Simulation summary

formula  case  method  remark  result
gas-phase abstraction Ru(cymene)(tmm) + F → Ru(cyclo[C(CH(CH3)2)CHCHC(CH2)CHCH])(tmm) + HF  cymene: p-cymene, tmm: trimethylenemethane  ωB97X-D3(BJ)  -  reaction entropy ΔS_r (298 K, 1 bar) 11.1 J/(mol K); ΣZPE(products) − ΣZPE(reactants) -10.7 kJ/mol
gas-phase reaction WCl5 + SiF(OSiH3)3 → WCl4F + SiCl(OSiH3)3  second reactant: a molecular model of a fluoride; surface modeled: silica  ωB97X-D3(BJ)  -  reaction entropy ΔS_r (298 K, 1 bar) 17.4 J/(mol K)
gas-phase reaction HfCl4 + Si(OCH3)(OSiH3)3 → Hf(CH3O)Cl3 + SiCl(OSiH3)3  second reactant: a molecular model of a methoxy group; surface modeled: silica  ωB97X-D3(BJ)  -  reaction entropy ΔS_r (298 K, 1 bar) 11.8 J/(mol K)
gas-phase ligand exchange MoO₂I₂ + (CH₃)₃CNH₂ → MoO₂((CH₃)₃CNH)I + HI  -  ωB97X-D3(BJ)  -  reaction entropy ΔS_r (298 K, 1 bar) -23.7 J/(mol K); ΣZPE(products) − ΣZPE(reactants) -13.8 kJ/mol
NbH₂Cl₃ + H₂ → NbH₃Cl₂ + HCl (gas-phase protonolysis)  -  ωB97X-D3(BJ)  -  reaction entropy ΔS_r (298 K, 1 bar) 16.6 J/(mol K); ΣZPE(products) − ΣZPE(reactants) 6.3 kJ/mol
Al(CH₃O)₂F + CH₃OH → Al(CH₃O)₃ + HF (gas-phase protonolysis)  -  ωB97X-D3(BJ)  -  reaction entropy ΔS_r (298 K, 1 bar) -27.3 J/(mol K); ΣZPE(products) − ΣZPE(reactants) -6.4 kJ/mol
silylation channel of the gas-phase RuF₅ + Si₂H₆ reaction leading to Ru(SiH₃)F₄ + SiH₃F  -  ωB97X-D3(BJ)  spin-contaminated; a species has a lower, rearranged form; a species is a high-lying doublet, not what would really form  reaction entropy ΔS_r (298 K, 1 bar) 6.1 J/(mol K)
RhH(CO)₃ + H₂S → RhH₂(SH)(CO)₃ (gas phase, oxidative addition)  -  ωB97X-D3(BJ)  the path may end in a higher isomer of the product  reaction entropy ΔS_r (298 K, 1 bar) -154.6 J/(mol K); ΣZPE(products) − ΣZPE(reactants) 10.6 kJ/mol
W(NH₂)₂F₄ + NH₃ → W(NH₂)₃F₃ + HF (gas-phase protonolysis)  -  ωB97X-D3(BJ)  -  reaction entropy ΔS_r (298 K, 1 bar) -18.1 J/(mol K); ΣZPE(products) − ΣZPE(reactants) -1.0 kJ/mol
the gas-phase abstraction SnCl2 + SiCl3 → SnCl + SiCl4  -  ωB97X-D3(BJ)  -  reaction entropy ΔS_r (298 K, 1 bar) -39.8 J/(mol K); ΣZPE(products) − ΣZPE(reactants) 3.2 kJ/mol
gas-phase formation of WH₂Cl₄ and AlH₂Cl from WHCl₅ and AlH₃ via ligand exchange  -  ωB97X-D3(BJ)  -  reaction entropy ΔS_r (298 K, 1 bar) 14.4 J/(mol K); ΣZPE(products) − ΣZPE(reactants) 6.0 kJ/mol
silylation channel of the gas-phase MoF₅ + SiHCl₃ reaction leading to Mo(SiCl₃)F₄ + HF  -  ωB97X-D3(BJ)  -  reaction entropy ΔS_r (298 K, 1 bar) -21.8 J/(mol K); ΣZPE(products) − ΣZPE(reactants) -1.7 kJ/mol